First-principles data

When the Ar_i defect in TiC [Fm-3m, No. 225] (a further low-energy defect structure, host C dislodged to an off-lattice position by Ar taking its site, 6 Ti and 13 C around the Ar atom, which lies 0.06 Å from the closest ideal C site) is calculated with r²SCAN, the d_min(Ar-Ti) is 2.44 angstrom and the d_min(Ar-C) is 2.75 angstrom.
When the Ar_i defect in TiSi2 [Cmcm, No. 63] (preferred site, Ar with 2 Ti and 7 Si as neighbors, host Si displaced from regular lattice positions) is calculated with r²SCAN, the d_min(Ar-Ti) is 2.30 angstrom, the d_min(Ar-Si) is 2.54 angstrom and the Ar offset from the closest perfect-lattice Si position (a vacancy) is 0.77 angstrom.